Calculated properties

Within r2SCAN, Sc3Ni4Zn4 intermetallic (#71) is found to have an average Bader volume of Sc of 11.4 Å³, an average Bader volume of Ni of 17.6 Å³ and an average Bader volume of Zn of 15.4 Å³. Within r2SCAN, Sc3PtCu2 (P-3m1) is found to have an average Bader volume of Sc of 11.0 Å³, an average Bader volume of Pt of 28.9 Å³ and an average Bader volume of Cu of 20.6 Å³. AsCs3Te3 (#12) was studied in r2SCAN+rVV10, where its average Bader volume of Cs equals 42.2 Å³, its average Bader volume of As equals 28.7 Å³ and its average Bader volume of Te equals 56.0 Å³. Fe2Pd8Zn intermetallic (#12) was studied in r2SCAN, where its average Bader volume of Fe equals 10.6 Å³, its average Bader volume of Pd equals 15.8 Å³ and its average Bader volume of Zn equals 11.5 Å³. Within r2SCAN+rVV10, C4H9NO4S (Pc) is found to have an average Bader volume of C of 6.9 Å³, an average Bader volume of H of 4.2 Å³, an average Bader volume of O of 16.3 Å³, an average Bader volume of N of 14.9 Å³ and an average Bader volume of S of 23.5 Å³. Within r2SCAN, Sc3HfGa4 intermetallic (#51) is found to have an average Bader volume of Sc of 12.1 Å³, an average Bader volume of Hf of 17.9 Å³ and an average Bader volume of Ga of 23.3 Å³. SrAs3 (strontium arsenide) (#12) was studied in r2SCAN+rVV10, where its average Bader volume of Sr equals 19.4 Å³ and its average Bader volume of As equals 26.8 Å³. Within r2SCAN, EuAu2Si2 (I4/mmm) is found to have an average Bader volume of Eu of 18.8 Å³, an average Bader volume of Au of 22.3 Å³ and an average Bader volume of Si of 16.3 Å³. Within r2SCAN, Tb3Cu3Sb4 (terbium copper antimonide) (#220) is found to have an average Bader volume of Tb of 17.5 Å³, an average Bader volume of Cu of 15.8 Å³ and an average Bader volume of Sb of 29.7 Å³. Ba3In2OsO9 (Immm) was studied in r2SCAN, where its average Bader volume of Ba equals 22.3 Å³, its average Bader volume of In equals 11.0 Å³, its average Bader volume of Os equals 9.9 Å³ and its average Bader volume of O equals 13.0 Å³. Within r2SCAN+rVV10, Na2TlGa3I6 (sodium thallium gallium iodide) (#12) is found to have an average Bader volume of Na of 10.4 Å³, an average Bader volume of Tl of 32.2 Å³, an average Bader volume of Ga of 25.1 Å³ and an average Bader volume of I of 49.7 Å³. Within r2SCAN, SrLa3Ni8 intermetallic (#160) is found to have an average Bader volume of Sr of 15.7 Å³, an average Bader volume of La of 19.7 Å³ and an average Bader volume of Ni of 15.1 Å³. Within r2SCAN+U, ZnNiTiO4 (P4122) is found to have an average Bader volume of Zn of 10.6 Å³, an average Bader volume of Ni of 8.7 Å³, an average Bader volume of Ti of 6.7 Å³ and an average Bader volume of O of 12.1 Å³. RhIr6Pt intermetallic (#123) was studied in r2SCAN, where its average Bader volume of Rh equals 12.6 Å³, its average Bader volume of Ir equals 14.5 Å³ and its average Bader volume of Pt equals 14.6 Å³. Ta2FeRh9 intermetallic (#123) was studied in r2SCAN, where its average Bader volume of Ta equals 12.0 Å³, its average Bader volume of Fe equals 10.2 Å³ and its average Bader volume of Rh equals 15.1 Å³. Sc3Ni6In2 (Im-3m) was studied in r2SCAN, where its average Bader volume of Sc equals 13.3 Å³, its average Bader volume of Ni equals 14.1 Å³ and its average Bader volume of In equals 23.4 Å³. Within r2SCAN, Pr2Zn5Sn intermetallic (#63) is found to have an average Bader volume of Pr of 21.9 Å³, an average Bader volume of Zn of 18.3 Å³ and an average Bader volume of Sn of 31.8 Å³. Ca3Pd2Pt intermetallic (#123) was studied in r2SCAN, where its average Bader volume of Ca equals 13.1 Å³, its average Bader volume of Pd equals 29.1 Å³ and its average Bader volume of Pt equals 30.0 Å³. Within r2SCAN, Ni5Cu4 intermetallic (#139) is found to have an average Bader volume of Ni of 10.9 Å³ and an average Bader volume of Cu of 10.8 Å³. Within r2SCAN+rVV10, GeLa4Se3 (#139) is found to have an average Bader volume of La of 23.6 Å³, an average Bader volume of Ge of 36.5 Å³ and an average Bader volume of Se of 33.2 Å³. Sr2MgGa3 (Fmmm) was studied in r2SCAN, where its average Bader volume of Sr equals 20.9 Å³, its average Bader volume of Mg equals 12.5 Å³ and its average Bader volume of Ga equals 34.7 Å³. Within r2SCAN+U+rVV10, BaMoCl6 (barium molybdenum chloride) (#148) is found to have an average Bader volume of Ba of 28.5 Å³, an average Bader volume of Mo of 12.3 Å³ and an average Bader volume of Cl of 30.6 Å³. Within r2SCAN, Nb3CoAl3Ge2 (niobium cobalt aluminum germanide) (#189) is found to have an average Bader volume of Nb of 15.7 Å³, an average Bader volume of Co of 22.9 Å³, an average Bader volume of Al of 7.3 Å³ and an average Bader volume of Ge of 22.1 Å³. Y3AgAu2 (P4/mmm) was studied in r2SCAN, where its average Bader volume of Y equals 16.1 Å³, its average Bader volume of Ag equals 29.6 Å³ and its average Bader volume of Au equals 30.9 Å³.